Within r²SCAN, an O atom (bonded to 2 Ga; to 3 Ga without the defect; 2.06 Å from the defect) at an O vacancy (charge +2; the missing O was bonded to 4 Ga; nearest metals Ga at 2.0 Å, Ga at 2.1 Å, Ga at 2.3 Å, Ga at 2.4 Å and Ga at 3.6 Å) in amorphous Ga-Zn oxide (Ga:Zn = 5:1) (remark: not checked against measurements; a learned potential made the glass; without the cell's charged background, about 0.2 eV higher per unit of positive charge; with the core hole its sign may differ) is found to have an initial-state oxygen 1s core-electron binding energy minus its mean value in the film without defects of -0.64 eV and an initial-state O 1s core-level binding energy shift relative to the same atom in the defect-free structure of -0.42 eV.